First-principles data

* Zn-site-doped ZnTe (F-43m) with 5.6×10²⁰ In atoms per cm³ (3.12% of that sublattice), neutral dopant repeated periodically, cell clamped at the dopant-free r2SCAN+rVV10 lattice, SO coupling ignored: r²SCAN (remark: not checked against measurements; its carriers are neither clearly free nor bound) mean energy of the minority-spin In s level in the conduction band (above the valence band edge) 2.13 eV, bottom of the minority-spin In s level in the conduction band (above the valence band edge) 1.91 eV, top of the minority-spin In s level in the conduction band (above the valence band edge) 2.23 eV, filling of the minority-spin In s level in the conduction band 3 %, share on In of the minority-spin In s level in the conduction band 36 %